Crystal; Space group; System; Theory; Remark; Result
gaseous TiH3⁺; -; triplet, rearranged, cation of: titanium trihydride; ωB97X-D3(BJ); -; "ω_1 (harmonic, 6 modes in ascending order) 410 cm⁻¹; ω_2 (harmonic, 6 modes in ascending order) 421 cm⁻¹; ω_3 (harmonic, 6 modes in ascending order) 601 cm⁻¹; ω_4 (harmonic, 6 modes in ascending order) 1024 cm⁻¹; ω_5 (harmonic, 6 modes in ascending order) 1777 cm⁻¹; ω_6 (harmonic, 6 modes in ascending order) 4063 cm⁻¹"
amorphous In-Ga-Zn oxide (In:Ga:Zn = 3:1:2); -; In atom (bonded to 6 O at 2.05 to 2.36 Å), defect-free, quenched sample 2; LAK on r2SCAN geometries; "such values missed their lab check, which had only other elements; a learned potential made the glass"; ¹¹⁵In C_Q -232 MHz
intermetallic SrAg5; P6/mmm; monocrystalline with (10-10) top facet, current flow in the plane of that facet and normal to [0001], zero surface specularity; r2SCAN + a Boltzmann size-effect model; "not checked against measurements; its bulk resistivity comes from a calculation that missed its lab check"; "295 K resistivity of a square nanowire, 5 nm × 5 nm cross-section 35.7 uOhm cm; 295 K resistivity of a square nanowire, 10 nm × 10 nm cross-section 23.1 uOhm cm; 295 K resistivity of a square nanowire, 20 nm × 20 nm cross-section 16.5 uOhm cm"
gas-phase reaction B(OMe)3 → B(OMe)2 + OMe; -; -; a collision-limit estimate on ωB97M-V//PBE0-D3(BJ); not checked against measurements; "maximum possible log10 k∞ at 200 °C, k∞ in s⁻¹ -42.6; maximum possible log10 k∞ at 300 °C, k∞ in s⁻¹ -31.7; maximum possible log10 k∞ at 400 °C, k∞ in s⁻¹ -24.1"